Calculated properties

MoInO4 (space group P21/c), (001) surface, 3.6 Å film | DFT-HSE06 (remark: doubtful: differences from other cells or methods may come from unequal k-meshes, smearings or other settings) | largest local magnetic moment (spin contribution) 0.513 μB
Ca2CuFeO3S (100) surface (space group P4/nmm), 9.4 Å thick layer | HISS | largest local magnetic moment (spin contribution) 4.101 μB
CuMnBiSe3 (space group P21/m), (001) surface, 16.5 Å film | r²SCAN+rVV10 (remark: not the ground state) | largest local magnetic moment (spin contribution) 4.493 μB
CsCd4P3 (space group P4/mmm), neutral vacancy on the P sublattice (4-fold site), 32-atom supercell | TM | largest local magnetic moment (spin contribution) 0.056 μB
Cs3CuF6 (space group P-1) | r²SCAN+D4 | largest local magnetic moment (spin contribution) 1.224 μB
BaYb2NiO5, slab cut parallel to the (100) plane, thickness: approx. 7 Å | DFT-r2SCAN (remark: 4f moments left out) | largest local magnetic moment (spin contribution) 1.631 μB
RbGdO2 (space group R-3m) | HLE16 | largest local magnetic moment (spin contribution) 6.627 μB
3R-copper indium oxide, In-site Be, site fraction 1/7 | DFT-PBEsol | largest local magnetic moment (spin contribution) 0.142 μB